1. Mg6Te5S in Pm: r2SCAN+D3(BJ) (remark: doubtful: it includes the strain energy of another functional's geometry) ΔE_mix vs. R3m MgS and R3m MgTe 26.97 meV per atom